DFT results

[r2SCAN] Ga5Al2As5Sb2 (Cm, No. 8), neutral Sb vacancy defect (Vac_Sb) (next to 4 Ga), simulation box of 42 atoms (remark: doubtful: the moment doesn't fit the electron count, so bands are partly filled on this k-mesh): calculated electronic gap between occupied and empty levels = 0.000 eV